Calculations on La<sub>2</sub>Au<sub>2</sub>SbP in P3m1 with AM05 yield a density of states within about 0.2 eV of the Fermi level of 0.480 states/eV per atom.

With hybrid DFT (HSE06), we obtain for BeZnSe2 in I-42d a calculated smallest direct gap of 3.636 eV.

Calculations on Zr<sub>3</sub>TiO<sub>8</sub> in P-43m ((001) biaxial strain, ε = +1.6%) with r2SCAN+D3(BJ)-ATM (remark: without LO-TO splitting) yield a highest zone-center phonon of 735 cm⁻¹.

With hybrid DFT (HSE06), we obtain for Sc<sub>3</sub>Al<sub>2</sub>N<sub>5</sub> in R-3m ((0001) biaxial strain, ε = +1%) a calculated smallest direct gap of 2.811 eV, an energy relative to the unstrained cell of 3.570 meV/atom and a mean in-plane stress, positive in tension of 5.595 GPa.

With DFT-PBEsol, we obtain for BaAuIn<sub>5</sub> in P4/mmm (remark: without LO-TO splitting) a highest zone-center phonon of 145 cm⁻¹.

Calculations on Ca<sub>3</sub>ZnAl<sub>3</sub>Cd<sub>2</sub> in P-62m with HSEsol yield a density of states within about 0.2 eV of the Fermi level of 0.329 states/eV per atom.

Calculations on Cu<sub>4</sub>MnSe<sub>4</sub> in I-42m (at p = 16 GPa) with PBEsol+DMFT yield a largest lasting moment of a d shell in the paramagnet of 3.418 μB and a largest instantaneous moment of a d shell of 3.628 μB.

Calculations on Ta<sub>3</sub>NbTi<sub>2</sub>C<sub>6</sub> in P3m1 with PET-OMAD-S (machine-learned potential) yield an elastic constant C44 of 193.3 GPa, a Poisson's ratio (Hill average) of 0.255, a longitudinal speed of sound in a polycrystal of 6.796 km/s, a transverse speed of sound in a polycrystal of 3.896 km/s and an elastic Debye temperature of 586.2 K.